With rVV10, we obtain for orthorhombic Mo$_2$NbPtSe$_8$ (Pmm2) a density of states within about 0.4 eV of the Fermi level of 0.590 states/eV per atom, a shear modulus (Hill average) of 23.60 GPa, a Young's modulus (Hill average) of 60.48 GPa and a Poisson's ratio (Hill average) of 0.281.
With r²SCAN+rVV10, we obtain for TaPt (Pmma) a density of states within about 0.4 eV of the Fermi level of 0.719 states/eV per atom.
With DFT (PBEsol), we obtain for L10 MnPd (P4/mmm) (+1% biaxial strain in the (001) plane) a density of states within about 0.4 eV of the Fermi level of 0.509 states/eV per atom, a highest zone-centre vibration of the computed cell of 222.7 cm⁻¹, a largest spin moment on one atom of 3.745 μB, an energy relative to the unstrained cell of 1.320 meV/atom and a mean in-plane stress, positive in tension of 1.520 GPa. Experimentally, unstrained MnPd (CuAuI type, P4/mmm) has an ordered moment of 4.4 μB (for Mn, 298 K, neutron diffraction).
Calculations on monoclinic Nb$_{10}$PbSn (C2/m) (-0.75% uniaxial deformation along [100]) with HSE06 hybrid DFT yield a density of states within about 0.4 eV of the Fermi level of 0.622 states/eV per atom, an energy relative to the unstrained cell of 0.591 meV/atom and a uniaxial stress, positive in tension of -1.168 GPa.
With r²SCAN+rVV10, we obtain for Pb4GeCSn2 (R3m) a density of states within about 0.4 eV of the Fermi level of 0.315 states/eV per atom.
With r2SCAN meta-GGA, we obtain for Ti6Zn2AlIn3 (I4mm) a density of states within about 0.4 eV of the Fermi level of 0.834 states/eV per atom.
With rev-vdW-DF2, we obtain for HfZr2Ti3N6 (C2/m) a density of states within about 0.4 eV of the Fermi level of 0.395 states/eV per atom.
With r²SCAN+D3(BJ)-ATM, we obtain for tetragonal In$_2$NPSc$_4$Y$_2$ (I4/mmm) a density of states within about 0.4 eV of the Fermi level of 0.490 states/eV per atom.
With DFT-LDA, we obtain for Au3Ag (Cmmm) a density of states within about 0.4 eV of the Fermi level of 0.292 states/eV per atom.
With r²SCAN+rVV10, we obtain for Fe6MnPdB4 (Amm2) a density of states within about 0.4 eV of the Fermi level of 0.487 states/eV per atom, a spin polarisation near the Fermi level of -36.74 % and a largest spin moment on one atom of 2.747 μB.
Calculations on 4Ha-Se$_2$Ta with mBEEF yield a density of states within about 0.4 eV of the Fermi level of 0.641 states/eV per atom.
With DFT (PBEsol), we obtain for orthorhombic TaTiW$_2$ (Imm2) a density of states within about 0.4 eV of the Fermi level of 0.902 states/eV per atom.
Calculations on orthorhombic Al$_2$In$_2$NSb$_3$ (Pmm2) with r²SCAN+SOC yield a density of states within about 0.4 eV of the Fermi level of 0.148 states/eV per atom.
With vdW-DF3-opt2, we obtain for cubic V (Pm$\bar{3}$n) a density of states within about 0.4 eV of the Fermi level of 1.428 states/eV per atom.
Calculations on monoclinic Ga$_2$LaNi$_2$Sc (C2/m) with HSE12s yield a density of states within about 0.4 eV of the Fermi level of 0.651 states/eV per atom.
With DFT-LDA, we obtain for cubic PtSn$_8$Zn$_3$ (Pm$\bar{3}$m) (remark: doubtful) a density of states within about 0.4 eV of the Fermi level of 0.482 states/eV per atom.
With DFT (PBEsol), we obtain for trigonal AlAs$_2$B$_5$P$_4$ (P3m1) a density of states within about 0.4 eV of the Fermi level of 0.099 states/eV per atom.
With HISS, we obtain for monoclinic Au$_5$W (P2/m) (remark: doubtful: the cells may be in different spin or electronic states, so their differences needn't come from the stated change) a density of states within about 0.4 eV of the Fermi level of 0.444 states/eV per atom.
Calculations on orthorhombic GaPtSn$_2$Sr (Fmm2) with HSE06 hybrid DFT yield a density of states within about 0.4 eV of the Fermi level of 0.290 states/eV per atom and a highest zone-centre vibration of the computed cell of 213.9 cm⁻¹.
With HSE06 hybrid DFT, we obtain for orthorhombic AgAuZn$_2$Zr$_2$ (Amm2) a density of states within about 0.4 eV of the Fermi level of 0.468 states/eV per atom and an energy of mixing from ZrAgZn and ZrAuZn in the P-6m2 structure of -0.386 meV/atom.
Calculations on monoclinic Mn$_{10}$PbSi (C2/m) with r2SCAN meta-GGA yield a density of states within about 0.4 eV of the Fermi level of 0.691 states/eV per atom, a spin polarisation near the Fermi level of -36.12 % and a largest spin moment on one atom of 3.935 μB.
Calculations on rhombohedral IrTa$_2$Ti$_3$ (R$\bar{3}$m) with vdW-DF3-opt2 yield a density of states within about 0.4 eV of the Fermi level of 0.849 states/eV per atom.
Calculations on orthorhombic AlTi$_3$ (Fmmm) with rev-vdW-DF2 yield a density of states within about 0.4 eV of the Fermi level of 1.108 states/eV per atom.
With r2SCAN meta-GGA, we obtain for orthorhombic AsBi$_2$Sc$_4$Te (Cmmm) a density of states within about 0.4 eV of the Fermi level of 0.390 states/eV per atom, a highest zone-centre vibration of the computed cell of 253.5 cm⁻¹ and an energy of mixing from Sc4Bi3Te and Sc4As3Te in the Cmmm structure of 15.29 meV/atom.
Calculations on tetragonal BaMg$_2$Sr (P4/mmm) with AM05 yield a density of states within about 0.4 eV of the Fermi level of 0.921 states/eV per atom and an energy of mixing from BaMg and SrMg in the Pmma structure of 5.456 meV/atom.
Calculations on monoclinic BaLuP$_2$Pd$_2$ (C2/m) with r²SCAN+SOC yield a density of states within about 0.4 eV of the Fermi level of 0.301 states/eV per atom.
Calculations on monoclinic P$_2$YZr (C2/m) with r²SCAN+SOC yield a density of states within about 0.4 eV of the Fermi level of 0.363 states/eV per atom.
With DFT (PBEsol), we obtain for Ti8NbVCo2 (I4/mmm) a density of states within about 0.4 eV of the Fermi level of 1.550 states/eV per atom, a highest zone-centre vibration of the computed cell of 289.7 cm⁻¹ and an energy of mixing from Ti4NbCo and Ti4VCo in the P4/mmm structure of 15.14 meV/atom.
With HSE06 hybrid DFT, we obtain for rock salt CV (Fm$\bar{3}$m) a density of states within about 0.4 eV of the Fermi level of 0.381 states/eV per atom.
With MS-B86bl, we obtain for tetragonal Al$_3$Ge$_3$Ni$_4$Pt$_2$ (I4/mmm) a density of states within about 0.4 eV of the Fermi level of 0.381 states/eV per atom.
With DFT (PBEsol), we obtain for In3Ga3N5As (P3m1) a density of states within about 0.4 eV of the Fermi level of 0.172 states/eV per atom.
With r2SCAN meta-GGA, we obtain for monoclinic AsLa$_6$PSe$_4$ (C2/m) a density of states within about 0.4 eV of the Fermi level of 0.485 states/eV per atom.